## YZn$_{11}$ in I4$_1$/amd, no. 141
r2SCAN meta-GGA results
theoretical density: 7.36 g/cm3
E$_{compound}$ − E$_{competing}$ phases: -2 meV per atom
cohesive energy: 1.92 eV/atom
D(E$_F$): 0.21 per eV per atom